First-principles data

PBEsol run on rhombohedral KNbO3 in R3m finished: lowest zone-centre optic mode frequency (negative when imaginary) = 179.3 cm^-1
PBE run on trigonal Co6TiGe3Si3 in P3m1, no. 156, -3% biaxial strain in the (0001) plane finished: cell length a = 4.803 Å, c-axis lattice parameter = 7.700 Å, mass per unit volume = 7.593 g/cm^3, average distance from each atom to its closest neighbor = 2.397 Å, shortest bond length from Si to its first coordination sphere = 2.354 Å, largest Si–ligand distance in the first coordination shell = 2.556 Å
SCAN run on MnAl2O4 in Fd-3m, on the lattice of MnV2O4 finished: theoretical E_g = 2.25 eV
r²SCAN run on hexagonal Mo2WTaSe8 in P-6m2, no. 187, -2.4% biaxial strain in the (0001) plane finished: DOS near E_F (about ±0.4 eV) = 0.214 states/eV per atom
revTPSS run on cubic RuPbO3 in Pm-3m, no. 221 finished: DOS near E_F (about ±0.2 eV) = 0.406 states/eV per atom, spin polarisation in the vicinity of the Fermi level = -23.76 %, largest atomic spin magnetic moment = 1.213 μB
PBEsol run on tetragonal Ti2LaKO6 in I-42m, no. 121, +1.5% biaxial strain in the (001) plane finished: theoretical minimum direct energy gap = 1.871 eV
rev-vdW-DF2 run on tetragonal PbSrCl4 in P4/nmm, no. 129 finished: volume = 27.1 Å^3/atom
bond-order (force field) run on wurtzite CdTe in P6_3mc, no. 186, started as wurtzite finished: K_0 = 37 GPa; vs experiment: CdTe (zincblende, F-43m): bulk modulus = 42 GPa
r²SCAN run on spinel CdIn2O4 in Fd-3m, +2.25% biaxial strain in the (110) plane (remark: doubtful) finished: harmonic average of the effective mass of holes over crystal directions = 2.124 m0
MACE-MPA-0 (machine-learned potential) run on TiNbAl6 in C2/m, +2% biaxial strain in the (100) plane finished: volume = 16.0 Å^3/atom
MACE-MPA-0+D3(BJ) (machine-learned potential) run on InGa2AlO6 in R3, R3 order with 23% unlike pairs finished: formation energy = -2.27 eV/atom
r²SCAN run on trigonal AlGa2P3 in P3m1, no. 156, +2.4% biaxial strain in the (0001) plane finished: lowest zone-centre optic mode frequency (negative when imaginary) = 54.89 cm^-1